First-principles data

Task: estimate the r²SCAN+U result for CoVO3 in P-1 (at 300 K).
Answer: third-order force as a percentage of the second-order force for classical thermal displacements 15, Γ_4ph as a percentage of Γ_total for heat-carrying phonons 6 and coherence contribution to lattice thermal conductivity in percent 4

Task: estimate the r²SCAN+U result for marokite-type Mn3O4 (T = 300 K).
Answer: third-order force as a percentage of the second-order force for classical thermal displacements 15, Γ_4ph as a percentage of Γ_total for heat-carrying phonons 10 and coherence contribution to lattice thermal conductivity in percent 14

Task: estimate the r²SCAN+rVV10 result for WSe2 in P63mc (at 300 K).
Answer: third-order force as a percentage of the second-order force for classical thermal displacements 12, Γ_4ph as a percentage of Γ_total for heat-carrying phonons 2 and coherence contribution to lattice thermal conductivity in percent 0.00

Task: estimate the DFT-r2SCAN result for Na2MoO3(SeO3) in P2_13, no. 198 (T = 300 K).
Answer: third-order force as a percentage of the second-order force for classical thermal displacements 15, Γ_4ph as a percentage of Γ_total for heat-carrying phonons 11 and coherence contribution to lattice thermal conductivity in percent 32

Q: What does DFT-r2SCAN give for RbYbO2 in R-3m, no. 166 (T = 600 K)?
A: The third-order force as a percentage of the second-order force for classical thermal displacements is 25, the Γ_4ph as a percentage of Γ_total for heat-carrying phonons is 22 and the coherence contribution to lattice thermal conductivity in percent is 5.

Q: What does r²SCAN+rVV10 give for Na4La3CeS8 in R-3m, no. 166 (T = 600 K)?
A: The third-order force as a percentage of the second-order force for classical thermal displacements is 26 and the Γ_4ph as a percentage of Γ_total for heat-carrying phonons is 16.

Q: What does DFT-r2SCAN give for CuGaTeS in Cc (at 300 K)?
A: The third-order force as a percentage of the second-order force for classical thermal displacements is 20, the Γ_4ph as a percentage of Γ_total for heat-carrying phonons is 12 and the coherence contribution to lattice thermal conductivity in percent is 1.

Task: estimate the r²SCAN+rVV10 result for Ba6Te3Se2S in C2/m, no. 12 (T = 300 K).
Answer: third-order force as a percentage of the second-order force for classical thermal displacements 20, Γ_4ph as a percentage of Γ_total for heat-carrying phonons 10 and coherence contribution to lattice thermal conductivity in percent 5

Q: What does r²SCAN+U give for SrNi2TeO6 in R3 (at 600 K)?
A: The third-order force as a percentage of the second-order force for classical thermal displacements is 20, the Γ_4ph as a percentage of Γ_total for heat-carrying phonons is 9 and the coherence contribution to lattice thermal conductivity in percent is 18.

Q: What does DFT-r2SCAN give for Eu2(CN2)Cl2 in C2/m, no. 12 (T = 300 K)?
A: The third-order force as a percentage of the second-order force for classical thermal displacements is 18, the Γ_4ph as a percentage of Γ_total for heat-carrying phonons is 10 and the coherence contribution to lattice thermal conductivity in percent is 3.

Q: What does DFT-r2SCAN give for PtSiSb in P2_1/c, no. 14 (T = 300 K)?
A: The third-order force as a percentage of the second-order force for classical thermal displacements is 14, the Γ_4ph as a percentage of Γ_total for heat-carrying phonons is 4 and the coherence contribution to lattice thermal conductivity in percent is 0.00.

Q: What does r²SCAN+U give for CoGaRhO4 in P4_122, no. 91 (T = 600 K)?
A: The third-order force as a percentage of the second-order force for classical thermal displacements is 20, the Γ_4ph as a percentage of Γ_total for heat-carrying phonons is 6 and the coherence contribution to lattice thermal conductivity in percent is 5.